Computed values

crystal & space group & case & functional & remark & result \\
\hline
monoclinic HfO2 & P21/c & F on O's site, on the 4e site with 3 Hf + 1 O neighbours at a mean 2.19 Å & HSE06 hybrid DFT & a charge may not be stable; this method missed its lab check on levels & ZPL (h⁺ capture at q = 0) 5.50 eV; relaxation energy for hole capture in charge state 0 0.99 eV; average phonon energy for hole capture in charge state 0 64 meV; S (Huang–Rhys, lower bound) for h⁺ capture at q = 0 15.5; classical barrier for nonradiative hole capture in charge state 0 5.14 eV; free-to-bound emission peak (radiative hole capture, initial q = 0) 4.51 eV \\
molybdenite (moly disulfide) & P63/mmc & Re(Mo) & HSE06 hybrid DFT & - & ZPL (h⁺ capture at q = 0) 0.93 eV; relaxation energy for hole capture in charge state 0 0.20 eV; average phonon energy for hole capture in charge state 0 25 meV; S (Huang–Rhys, lower bound) for h⁺ capture at q = 0 8.0; classical barrier for nonradiative hole capture in charge state 0 0.69 eV; free-to-bound emission peak (radiative hole capture, initial q = 0) 0.73 eV \\
diamond-cubic Ge & Fd-3m & Rh on Ge's site & HSE06 hybrid DFT & an unsure finite-size correction; this method missed its lab check on levels & ZPL position for electron capture by a center of charge 0 0.38 eV \\
aluminium arsenide (AlAs) & - & P(Al) & HSE06 hybrid DFT & - & ZPL (h⁺ capture at q = 0) 1.24 eV; relaxation energy for hole capture in charge state 0 0.23 eV; average phonon energy for hole capture in charge state 0 36 meV; S (Huang–Rhys, lower bound) for h⁺ capture at q = 0 6.2; classical barrier for nonradiative hole capture in charge state 0 1.13 eV; free-to-bound emission peak (radiative hole capture, initial q = 0) 1.01 eV \\
Ge1 Si3 & P-4m2 & Nb(Ge), ordered phase of the alloy & HSE06 hybrid DFT & this method missed its lab check on levels & ZPL (h⁺ capture at q = -1) 0.52 eV; relaxation energy for hole capture in charge state -1 0.06 eV; free-to-bound emission peak (radiative hole capture, initial q = -1) 0.46 eV; full width at half maximum of the emission band at 300 K for hole capture at charge -1 0.13 eV \\
sapphire (aluminum(III) oxide) & - & Re(Al) & HSE06 hybrid DFT & - & ZPL (h⁺ capture at q = 0) 4.71 eV; relaxation energy for hole capture in charge state 0 1.04 eV; average phonon energy for hole capture in charge state 0 95 meV; S (Huang–Rhys, lower bound) for h⁺ capture at q = 0 11.0; classical barrier for nonradiative hole capture in charge state 0 3.21 eV; free-to-bound emission peak (radiative hole capture, initial q = 0) 3.66 eV \\
trigonal tellurium & P3121 & Cl(Te) & HSE06 hybrid DFT & an unsure finite-size correction; a charge may not be stable; this method missed its lab check on levels & ZPL (h⁺ capture at q = 0) 0.38 eV; relaxation energy for hole capture in charge state 0 0.35 eV; average phonon energy for hole capture in charge state 0 9 meV; S (Huang–Rhys, lower bound) for h⁺ capture at q = 0 37.5; classical barrier for nonradiative hole capture in charge state 0 0.00 eV \\
4H-carborundum & P63mc & Mo(Si), Wyckoff 2a site, 4-fold coordinated by C, mean neighbour distance 1.88 Å & r2SCAN with HSE06 band edges & - & ZPL position for electron capture by a center of charge +1 1.77 eV; reorganization energy for electron capture by the q = +1 defect 0.30 eV; ⟨ħω⟩ (e⁻ capture, initial q = +1) 93 meV; S (Huang–Rhys, lower bound) for e⁻ capture at q = +1 3.2; classical electron capture barrier ΔEb (initial charge +1) 1.81 eV; PL band width W(300 K) for electron capture by the +1 state 0.40 eV \\
magnesium aluminium oxide spinel & Fd-3m & C(Al) & DD-RSH-CAM & this method missed its lab check on levels & ZPL (h⁺ capture at q = 0) 5.91 eV; relaxation energy for hole capture in charge state 0 2.55 eV; average phonon energy for hole capture in charge state 0 98 meV; S (Huang–Rhys, lower bound) for h⁺ capture at q = 0 26.0; classical barrier for nonradiative hole capture in charge state 0 1.11 eV; free-to-bound emission peak (radiative hole capture, initial q = 0) 3.36 eV \\
zinc telluride (ZnTe) & - & Sn(Zn) & HSE06 hybrid DFT & - & ZPL position for electron capture by a center of charge +1 1.30 eV; reorganization energy for electron capture by the q = +1 defect 0.51 eV; luminescence band maximum for radiative capture of an electron by the defect with charge +1 0.78 eV; PL band width W(300 K) for electron capture by the +1 state 0.39 eV \\
h-boron nitride & - & Li(B) & DD-RSH-CAM & - & ZPL position for electron capture by a center of charge 0 3.58 eV; reorganization energy for electron capture by the q = 0 defect 0.72 eV; ⟨ħω⟩ (e⁻ capture, initial q = 0) 125 meV; S (Huang–Rhys, lower bound) for e⁻ capture at q = 0 5.8; classical electron capture barrier ΔEb (initial charge 0) 2.84 eV; luminescence band maximum for radiative capture of an electron by the defect with charge 0 2.86 eV \\
rutile tin(IV) oxide & P42/mnm & Ba(Sn) & DD-RSH-CAM & - & ZPL (h⁺ capture at q = -1) 2.10 eV; relaxation energy for hole capture in charge state -1 1.05 eV; average phonon energy for hole capture in charge state -1 48 meV; S (Huang–Rhys, lower bound) for h⁺ capture at q = -1 21.9; classical barrier for nonradiative hole capture in charge state -1 0.26 eV; free-to-bound emission peak (radiative hole capture, initial q = -1) 1.04 eV \\
Al7 Ga1 N8 & Cm & Mo(Ga), ordered phase of the alloy & r2SCAN with HSE06 band edges & - & ZPL position for electron capture by a center of charge +2 3.49 eV; reorganization energy for electron capture by the q = +2 defect 0.64 eV; ⟨ħω⟩ (e⁻ capture, initial q = +2) 92 meV; S (Huang–Rhys, lower bound) for e⁻ capture at q = +2 6.9; classical electron capture barrier ΔEb (initial charge +2) 3.21 eV; PL band width W(300 K) for electron capture by the +2 state 0.59 eV \\
cubic SrTiO3 & Pm-3m & Ta on Sr's site & DD-RSH-CAM & - & ZPL (h⁺ capture at q = +2) 3.80 eV; relaxation energy for hole capture in charge state +2 1.12 eV; average phonon energy for hole capture in charge state +2 103 meV; classical barrier for nonradiative hole capture in charge state +2 1.62 eV; free-to-bound emission peak (radiative hole capture, initial q = +2) 2.68 eV; full width at half maximum of the emission band at 300 K for hole capture at charge +2 0.81 eV \\
cubic dysprosium sesquioxide & - & Ta(Dy), Wyckoff position 24d, coordinated by 6 O at an average distance of 2.28 Å & r2SCAN with HSE06 band edges & a charge may not be stable & ZPL (h⁺ capture at q = +1) 4.60 eV; relaxation energy for hole capture in charge state +1 1.03 eV; average phonon energy for hole capture in charge state +1 70 meV; S (Huang–Rhys, lower bound) for h⁺ capture at q = +1 14.7; classical barrier for nonradiative hole capture in charge state +1 3.11 eV; full width at half maximum of the emission band at 300 K for hole capture at charge +1 0.68 eV \\
Al1 As4 In3 & P-43m & W(i), ordered phase of the alloy & r2SCAN+rVV10 with HSE06 band edges & a lower state may be missing & ZPL position for electron capture by a center of charge +3 0.62 eV; reorganization energy for electron capture by the q = +3 defect 0.40 eV \\
diamond (carbon) & - & Au(i) & HSE06 hybrid DFT & a lower state may be missing; not converged with the cell's size; a charge may not be stable; the guest may have taken a host atom's site; this method missed its lab check on levels & ZPL (h⁺ capture at q = 0) 3.03 eV; relaxation energy for hole capture in charge state 0 1.74 eV; average phonon energy for hole capture in charge state 0 43 meV; S (Huang–Rhys, lower bound) for h⁺ capture at q = 0 41.0; classical barrier for nonradiative hole capture in charge state 0 0.24 eV; free-to-bound emission peak (radiative hole capture, initial q = 0) 1.28 eV \\
Si2ON2 & Cmc21 & interstitial F & r2SCAN with HSE06 band edges & a lower state may be missing & ZPL position for electron capture by a center of charge 0 5.35 eV; reorganization energy for electron capture by the q = 0 defect 2.14 eV; PL band width W(300 K) for electron capture by the 0 state 0.97 eV \\
silicon carbodiimide nitride (Si2CN4) & Aea2 & F(i) & DD-RSH-CAM & a lower state may be missing; the guest may have taken a host atom's site; this method missed its lab check on levels & ZPL position for electron capture by a center of charge 0 4.70 eV; reorganization energy for electron capture by the q = 0 defect 1.21 eV; luminescence band maximum for radiative capture of an electron by the defect with charge 0 3.49 eV; PL band width W(300 K) for electron capture by the 0 state 0.83 eV \\
rhombohedral BaTiO3 & R3m & interstitial Cr & HSE06 hybrid DFT & a lower state may be missing; this method missed its lab check on levels & ZPL position for electron capture by a center of charge +3 2.52 eV; reorganization energy for electron capture by the q = +3 defect 0.94 eV; ⟨ħω⟩ (e⁻ capture, initial q = +3) 76 meV; S (Huang–Rhys, lower bound) for e⁻ capture at q = +3 12.3; classical electron capture barrier ΔEb (initial charge +3) 0.67 eV; luminescence band maximum for radiative capture of an electron by the defect with charge +3 1.58 eV \\
2H-molybdenum(IV) telluride & P63/mmc & Al(Mo) & r2SCAN+rVV10 with HSE06 band edges & a charge may not be stable; this method missed its lab check on levels & ZPL position for electron capture by a center of charge 0 0.70 eV; reorganization energy for electron capture by the q = 0 defect 0.18 eV; ⟨ħω⟩ (e⁻ capture, initial q = 0) 16 meV; S (Huang–Rhys, lower bound) for e⁻ capture at q = 0 11.0; classical electron capture barrier ΔEb (initial charge 0) 0.38 eV; PL band width W(300 K) for electron capture by the 0 state 0.23 eV \\
hafnium zirconate (HfZrO4) & P21 & F(O), ordered alloy, 2a site coordinated by 2 Zr, 1 Hf and 1 O at an average distance of 2.21 Å & HSE06 hybrid DFT & a charge may not be stable; this method missed its lab check on levels & ZPL (h⁺ capture at q = 0) 5.26 eV; relaxation energy for hole capture in charge state 0 0.88 eV; average phonon energy for hole capture in charge state 0 69 meV; S (Huang–Rhys, lower bound) for h⁺ capture at q = 0 12.7; classical barrier for nonradiative hole capture in charge state 0 5.44 eV; free-to-bound emission peak (radiative hole capture, initial q = 0) 4.38 eV \\
α-trisilicon tetranitride & - & Au(i) & HSE06 hybrid DFT & a lower state may be missing; this method missed its lab check on levels & ZPL (h⁺ capture at q = 0) 3.63 eV; relaxation energy for hole capture in charge state 0 0.88 eV; average phonon energy for hole capture in charge state 0 75 meV; S (Huang–Rhys, lower bound) for h⁺ capture at q = 0 11.7; classical barrier for nonradiative hole capture in charge state 0 2.15 eV; free-to-bound emission peak (radiative hole capture, initial q = 0) 2.75 eV \\
aluminium nitride (AlN) & - & Sr(Al) & r2SCAN with HSE06 band edges + a polaron self-interaction correction & this method missed its lab check on levels & ZPL position for electron capture by a center of charge 0 3.92 eV; reorganization energy for electron capture by the q = 0 defect 0.76 eV; ⟨ħω⟩ (e⁻ capture, initial q = 0) 73 meV; S (Huang–Rhys, lower bound) for e⁻ capture at q = 0 10.4; classical electron capture barrier ΔEb (initial charge 0) 3.26 eV; PL band width W(300 K) for electron capture by the 0 state 0.59 eV \\
bixbyite scandium sesquioxide & - & Mg(i) & DD-RSH-CAM & a lower state may be missing; the carriers may be the host's own; this method missed its lab check on levels & ZPL (h⁺ capture at q = +1) 5.80 eV; relaxation energy for hole capture in charge state +1 1.14 eV; average phonon energy for hole capture in charge state +1 65 meV; S (Huang–Rhys, lower bound) for h⁺ capture at q = +1 17.6; classical barrier for nonradiative hole capture in charge state +1 4.77 eV; free-to-bound emission peak (radiative hole capture, initial q = +1) 4.66 eV \\
α-quartz silicon(IV) oxide & - & Ir(Si) & DD-RSH-CAM & - & ZPL (h⁺ capture at q = -1) 6.04 eV; relaxation energy for hole capture in charge state -1 1.05 eV; average phonon energy for hole capture in charge state -1 115 meV; S (Huang–Rhys, lower bound) for h⁺ capture at q = -1 9.1; classical barrier for nonradiative hole capture in charge state -1 5.94 eV; free-to-bound emission peak (radiative hole capture, initial q = -1) 4.99 eV \\
trigonal yttrium oxide fluoride & - & Ru(Y) & HSE06 hybrid DFT & - & ZPL (h⁺ capture at q = -1) 3.49 eV; relaxation energy for hole capture in charge state -1 1.24 eV; average phonon energy for hole capture in charge state -1 61 meV; S (Huang–Rhys, lower bound) for h⁺ capture at q = -1 20.1; classical barrier for nonradiative hole capture in charge state -1 1.03 eV; free-to-bound emission peak (radiative hole capture, initial q = -1) 2.25 eV \\
rhombohedral aluminium trifluoride & - & Cl(F) & r2SCAN with HSE06 band edges & - & ZPL position for electron capture by a center of charge +1 8.07 eV; reorganization energy for electron capture by the q = +1 defect 1.76 eV; ⟨ħω⟩ (e⁻ capture, initial q = +1) 62 meV; S (Huang–Rhys, lower bound) for e⁻ capture at q = +1 28.3; classical electron capture barrier ΔEb (initial charge +1) 5.66 eV; PL band width W(300 K) for electron capture by the +1 state 0.85 eV \\
A-type lanthanum sesquioxide & - & Ru(i) & HSE06 hybrid DFT & a lower state may be missing; this method missed its lab check on levels & ZPL (h⁺ capture at q = +1) 3.39 eV; relaxation energy for hole capture in charge state +1 1.50 eV; average phonon energy for hole capture in charge state +1 45 meV; S (Huang–Rhys, lower bound) for h⁺ capture at q = +1 33.1; classical barrier for nonradiative hole capture in charge state +1 0.59 eV; free-to-bound emission peak (radiative hole capture, initial q = +1) 1.89 eV \\
2H-molybdenum(IV) selenide & - & Y(Mo) & r2SCAN+rVV10 with HSE06 band edges & the carriers may be the host's own; this method missed its lab check on levels & ZPL position for electron capture by a center of charge 0 1.05 eV; reorganization energy for electron capture by the q = 0 defect 0.02 eV; PL band width W(300 K) for electron capture by the 0 state 0.08 eV \\
2H-tungsten(IV) sulfide & P63/mmc & Ni(W) & DD-RSH-CAM & a lower state may be missing; this method missed its lab check on levels & ZPL position for electron capture by a center of charge 0 1.18 eV; reorganization energy for electron capture by the q = 0 defect 0.05 eV; luminescence band maximum for radiative capture of an electron by the defect with charge 0 1.13 eV; PL band width W(300 K) for electron capture by the 0 state 0.12 eV \\
gallium(III) antimonide (GaSb) & - & W(Ga) & DD-RSH-CAM & an unsure finite-size correction & ZPL position for electron capture by a center of charge +1 0.65 eV; reorganization energy for electron capture by the q = +1 defect 0.14 eV; ⟨ħω⟩ (e⁻ capture, initial q = +1) 15 meV; S (Huang–Rhys, lower bound) for e⁻ capture at q = +1 9.4; classical electron capture barrier ΔEb (initial charge +1) 0.47 eV; luminescence band maximum for radiative capture of an electron by the defect with charge +1 0.51 eV \\